First-principles data

* gaseous RuOBr⁺, singlet, cation of: bromooxoruthenium: ωB97X-D3(BJ) (remark: a ground state's spin is unsure) distance between the ruthenium and oxygen atoms 1.562 Å, distance between the ruthenium and bromine atoms 2.274 Å, angle between the Ru–Br and Ru–O bonds 145 deg